GGA-PBEsol run on TiVN (space group P3m1), (11-20) surface, 7.2 Å film finished: mean nearest-neighbour (NN) spacing = 1.948 Å, geometric slab thickness excluding atomic radii = 5.776 Å, min. internuclear distance = 1.863 Å
HSE run on cesium cobalt fluoride (CsCoF3) (space group P63/mmc), (11-20) face, d_slab = 12.5 Å finished: mean nearest-neighbour (NN) spacing = 2.226 Å, geometric slab thickness excluding atomic radii = 11.74 Å, min. internuclear distance = 2.001 Å
r²SCAN run on VPd5 (space group Cmmm), (010) surface, 5.7 Å film finished: mean nearest-neighbour (NN) spacing = 2.690 Å, geometric slab thickness excluding atomic radii = 3.728 Å, min. internuclear distance = 2.689 Å
r²SCAN run on Ba-Pd-Ga compound BaPd2Ga (space group R-3m), (11-20) face, d_slab = 4.4 Å finished: mean nearest-neighbour (NN) spacing = 2.676 Å, geometric slab thickness excluding atomic radii = 2.462 Å, min. internuclear distance = 2.478 Å
r²SCAN run on MgCd2Hg2Se5 (space group I-4m2), (100) surface, 4.3 Å film finished: mean nearest-neighbour (NN) spacing = 2.562 Å, geometric slab thickness excluding atomic radii = 2.843 Å, min. internuclear distance = 2.493 Å
r²SCAN run on Nb (niobium metal) (space group Cccm), (0 0 1) face, d_slab = 7.2 Å finished: mean nearest-neighbour (NN) spacing = 2.738 Å, geometric slab thickness excluding atomic radii = 4.583 Å, min. internuclear distance = 2.738 Å
r²SCAN run on Zr4C2SbS (space group P-6m2), (11-20) surface, 8.5 Å film finished: mean nearest-neighbour (NN) spacing = 2.371 Å, geometric slab thickness excluding atomic radii = 7.719 Å, min. internuclear distance = 2.203 Å
GGA-PBEsol run on Co-Ni compound CoNi2 (space group Immm), (0 0 1) face, d_slab = 3.7 Å finished: mean nearest-neighbour (NN) spacing = 2.325 Å, geometric slab thickness excluding atomic radii = 2.282 Å, min. internuclear distance = 2.282 Å